Computed values

LDA predicts that SnCd4Te5 (space group No. 139) has an electronic DOS in a window of about ±0.2 eV centered on the Fermi energy of 0.327 states/eV per atom.

PBEsol gives MgPd5 (space group No. 65) (remark: without LO-TO splitting) a highest phonon wavenumber at q = 0 (without LO–TO splitting) of 272 1/cm.

PBEsol gives AlGe2Sb (space group No. 122) (-0.8% biaxial strain in the (001) plane) a lowest optical-branch frequency at the BZ center (negative for an imaginary mode) of 55.53 1/cm.

LDA predicts that CdB (space group R-3m) has an electronic DOS in a window of about ±0.2 eV centered on the Fermi energy of 0.259 states/eV per atom and an average electron speed at the Fermi level of 9.584 10⁵ m/s.

HSE06 gives In3LiSc3Si2 (space group No. 189) an electronic DOS in a window of about ±0.2 eV centered on the Fermi energy of 0.353 states/eV per atom.

BEEF-vdW predicts that SnTiZr2S6Se2 (space group No. 8) has a mean atomic volume of 25.2 Å3/atom.

PBEsol predicts that TaPt2 (space group Immm) has a transverse elastic wave velocity in the polycrystal of 2.448 km s⁻¹ and a θD from elastic constants of 326.6 K.

PBEsol predicts that MoTaV6 (space group No. 123) has a lowest optical-branch frequency at the BZ center (negative for an imaginary mode) of 113.4 1/cm.

PBEsol gives TlSbCl6 (space group No. 12) a formation enthalpy of -0.83 eV per atom.

rVV10 predicts that SnPt2Se6 (space group R-3) (remark: doubtful: it relaxed to a cell whose proportions differ from the given one's by over 8%) has an electronic DOS in a window of about ±0.4 eV centered on the Fermi energy of 0.193 states/eV per atom, a G_Hill of 24.02 GPa, a polycrystalline Young's modulus (Hill) of 60.53 GPa, a stiffness matrix element C11 of 133.2 GPa, a stiffness matrix element C12 of 38.99 GPa and a stiffness matrix element C13 of 29.96 GPa.

SCAN predicts that Ir3Cr (space group No. 221) (+1% uniaxial strain along [111]) has a total magnetic moment per atom of 0.36 μB per atom.

r2SCAN gives In5N2PAs2 (space group R3m) (+2.4% biaxial strain in the (0001) plane) (remark: without LO-TO splitting) a highest phonon wavenumber at q = 0 (without LO–TO splitting) of 525 1/cm.